First-principles data

wurtzite Al0.67Sc0.33N(0001) capacitor with short-circuited Mo(110) electrodes, 8 cation planes thick, ordered alloy with zigzag chains of the rarer cation, bcc Mo strained to fit the film, abrupt single-domain model, with Al in place of all the outermost cations at its top interface, polarized toward the top interface, at the interface that the polarization points away from
functional: r2SCAN+rVV10
remark: not checked against measurements
area-normalised count of contacts from film nitrogen to electrode molybdenum: 19.3 per nm²
minimum N(film)–Mo(electrode) interatomic distance d_min: 2.07 Å
mean contact distance between the film's nitrogen and the electrode's molybdenum atoms: 2.33 Å
area-normalised count of contacts from film aluminum to electrode molybdenum: 13.3 per nm²
minimum Al(film)–Mo(electrode) interatomic distance d_min: 2.66 Å
mean contact distance between the film's aluminum and the electrode's molybdenum atoms: 2.92 Å